Computed values

[r²SCAN+D3(BJ)-ATM] tetragonal PdCuZn2 (P4/mmm), Pt-on-Pd substitution, substitution level 1/8: substitution energy E_sub = -0.2 eV